Simulation summary

With DFT (r2SCAN), we obtain for BaCrN2 (Cmce) a highest magnetic moment on any atom of 1.03 μB, a μ0M of 0.00 T, a spin polarization ratio at the Fermi energy (absolute value) of 0.00 % and an energy gain of the FM state over the most stable alternative spin configuration of -81 meV per magnetic atom.
With HSE06+D3, we obtain for Dy3AlS6 (Cmc2_1, #36) (remark: 4f levels left out) a calculated bandgap of 3.0 eV.
Calculations on Ca6SiO8 (Fm-3m) with DFT (r2SCAN) yield a mass per unit volume of 3.25 g/cm^3, a decomposition energy (negative if stable) of 158 meV/atom and a cohesive energy of the solid of 5.77 eV per atom.
Calculations on LiSc4GeTe4 (I4/m) with Meep, on r2SCAN+rVV10 yield a wire-grid polarizer extinction ratio at 365 nm of 23.0 dB and a TM transmittance of the wire-grid polarizer at 365 nm of 67 %.
Calculations on Ba3La4O9 (R3) with r2SCAN0 yield a calculated minimum vertical gap between the valence and conduction bands of 5.30 eV, a mass per unit volume of 5.89 g/cm^3 and a decomposition energy (negative if stable) of 57 meV/atom.
Calculations on orthorhombic LaGaO3 (Pnma) with DFT (r2SCAN) yield a mass per unit volume of 7.18 g/cm^3, a decomposition energy (negative if stable) of -15 meV/atom and a cohesive energy of the solid of 6.00 eV per atom. In the lab, LaGaO3 (Pnma) shows a density of 7.208 g/cm³ (perovskite, from unit-cell volume).
Calculations on In3Sb2Te (Immm, #71) with r2SCAN+rVV10 yield a total magnetic moment per atom of 0.0 Bohr magnetons per atom.
With DFT (r2SCAN), we obtain for quadruple perovskite SmCu3Fe4O12 a formation enthalpy of -1.6 eV per atom.
Calculations on Sr5W2N7 (P-1) with DFT (r2SCAN) yield a formation enthalpy of -1.2 eV per atom.
Calculations on AgIn3Sb2Te2 (P-4m2) with r2SCAN+rVV10 yield a mass per unit volume of 5.79 g/cm^3, a decomposition energy (negative if stable) of 12 meV/atom and a cohesive energy of the solid of 2.97 eV per atom.
With DFT (r2SCAN), we obtain for Ti4Cd3 (I4/mmm, #139) a bulk elastic modulus of 97 GPa.
Calculations on ordered AlTe0.5Se0.5 (R3m, #160) with hybrid DFT (HSE06) yield a calculated bandgap of 1.7 eV.
Calculations on ScInS3 (Cmc2_1, #36) with vdW-DF-cx yield a mass per unit volume of 3.71 g/cm^3 and a decomposition energy (negative if stable) of 56 meV/atom.
Calculations on Ba4Ga2O7 (P2_1/c, #14) with r2SCAN with the gap of HSE06, with independent particles yield a max. principal optical refractive index extrapolated to zero photon energy of 1.88 and an effective single-oscillator energy of 9.8 eV.
With BSE on r2SCAN, we obtain for K5ThF9 (Cmc2_1, #36) a F K-edge linear dichroism of 0.68 Mb and an E_CBM − E_peak for the first F K-edge XANES peak (BSE) of 3.3 eV.
With DFT (r2SCAN), we obtain for D019 Fe3Ge a formation enthalpy of 0.0 eV per atom.
Calculations on K2Zr2O5 (Pnna, #52) with DFT (r2SCAN) yield a bulk elastic modulus of 89 GPa.
Calculations on the (11-22) surface of Zr5Sb3O (P63/mcm) with DFT (PBEsol) yield a work function Φ of 3.8 eV.
With r2SCAN+rVV10, we obtain for dysprosium chloride (Cmcm, #63) (remark: 4f moments left out) a total magnetic moment per atom of 0.0 Bohr magnetons per atom.
Calculations on the (110) surface of Pr3GaGe3 (Imm2) with DFT (r2SCAN) yield a surface energy σ of 0.9 J m⁻².
With r2SCAN+rVV10, we obtain for the SrAu2GeS4(001) surface (I222, #23) a surface energy σ of 0.2 J m⁻².
Calculations on Cu2MgGeSeS3 (Cm, #8) with DFT (r2SCAN) yield an average volume per atom of 20 Å^3/atom.
With r2SCAN+rVV10, we obtain for chalcopyrite AgInSe2 (I-42d) a total magnetic moment per atom of 0.0 Bohr magnetons per atom.
Calculations on Mn2V3O8 (C2/m, #12) with r2SCAN+U yield a phonon mean free path at 50% cumulative lattice thermal conductivity at room temperature (BTE, r2SCAN+U) of 28.8 nm, a 4-phonon to total scattering rate ratio τ_4ph⁻¹/τ_tot⁻¹ for heat-carrying modes (phonon BTE, r2SCAN+U, 300 K) of 6.9 % and a normalised phonon thermal conductivity κph/κph,bulk at grain size d = 50 nm and T = 300 K (r2SCAN+U) of 61.5 %.